1. [Ce(C2H7O7P2)(H2O)7]³⁺ dissolved in water, tricapped trigonal prismatic, singlet, ligand bound by 2 phosphoryl O, protonated at alcohol O and phosphoryl O ×3; ligand, in any protonation state: 1-hydroxyethane-1,1-diphosphonate: B3LYP-D4/C-PCM with no outer waters shortest bond length from Ce to the ligand's phosphoryl O 2.228 Å, longest bond from Ce to a ligand phosphoryl O 2.350 Å, r_min(Ce–O_water) 2.453 Å, length of the longest cerium–water bond 2.525 Å